{"compound": "YAg5S4", "space_group": "No. 71", "method": "r²SCAN", "r2SCAN-calculated gap in the absence of spin-orbit effects [eV]": 0.57}
{"compound": "CoIr2", "space_group": "No. 164", "system": "193Ir Mössbauer spectroscopy", "method": "r²SCAN", "Ir isomer shift δ (vs. Ir metal) [mm/s]": 0.42}
{"compound": "PdSeICl", "space_group": "No. 2", "method": "r²SCAN", "r2SCAN-calculated gap in the absence of spin-orbit effects [eV]": 0.75}
{"compound": "GdAgOSe", "space_group": "No. 100", "method": "r²SCAN", "calculated energy gap [eV]": 1.82}
{"compound": "Rb2NbCl6", "space_group": "No. 139", "method": "r2SCAN+rVV10", "avg. spin mag. moment per Nb (own + induced) [μB]": 1}
{"compound": "Co3NiGa4", "space_group": "P4/mmm", "method": "r²SCAN", "density of states at the Fermi energy [per eV per atom]": 0.36}
{"compound": "Ag2Sn", "space_group": "No. 139", "method": "r²SCAN", "abs. cross section per particle volume (small sphere in water, 400–700 nm) [μm²/μm³]": 13, "abs. cross section per particle volume (small sphere in water, 700–1350 nm) [μm²/μm³]": 4.3}
{"compound": "Ni2RhPtGe2", "space_group": "No. 99", "method": "r²SCAN", "first-neighbor distance r(Ni–Ge) [Å]": 2.37, "first-neighbor distance r(Rh–Ge) [Å]": 2.42, "first-neighbor distance r(Pt–Ge) [Å]": 2.44}